Calculated properties

## BN [F-43m], Si on B's site next to a vacancy of B, charge +1, spin 3/2, about Cs symmetry, nucleus: B with 4 N at 1.53 to 1.58 Å, 3.09 Å from the atom with the most spin, mean of 2 alike
DD-PBE0 on HSE06 geometries results
a_iso(¹¹B): -6.48 MHz
¹¹B anisotropic hyperfine constant b (A∥ = a + 2b): 1.04 MHz
CQ(¹¹B): 0.29 MHz
spin-up minus spin-down electron count in the atom's Voronoi cell: -0.006 electrons

## 4H-SiC [P63mc], Al on Si's site next to B on C's site, 4H polytype, charge -1, spin 1/2, on the hexagonal site of Si and the quasi-cubic site of C, about Cs symmetry, nucleus: B with 3 Si at 1.91 Å and 1 Al at 2.12 Å, part of the defect and with the most spin
PBEsol on HSE06 geometries results
a_iso(¹¹B): 17.6 MHz
¹¹B anisotropic hyperfine constant b (A∥ = a + 2b): 26.6 MHz
CQ(¹¹B): 1.98 MHz
spin-up minus spin-down electron count in the atom's Voronoi cell: 0.407 electrons

## wurtzite AlN [P63mc], B on Al's site next to Si on Al's site, charge 0, spin 1/2, about C1 symmetry, nucleus: B with 3 N at 1.59 Å and 1 Al at 2.46 Å, part of the defect and with the most spin
HSE06 hybrid DFT results
remark: in a test radical the isotropic part was over 25% off the all-electron value
a_iso(¹¹B): 99.3 MHz
¹¹B anisotropic hyperfine constant b (A∥ = a + 2b): 32.9 MHz